Q: What does r²SCAN give for Mo substituting for Si at the (113) twin boundary in C54 TiSi2 (most stable site, one solute atom per 0.72 nm², with a the shortest axis and c the longest)?
A: The d_min(Mo-Si) at the Mo solute is 2.62 angstrom, the d_min(Mo-Ti) at the Mo solute is 2.64 angstrom, the net atomic charge of the Mo solute (Bader) is 0.09 e and the Voronoi atomic volume of segregated Mo is 15.1 Å³.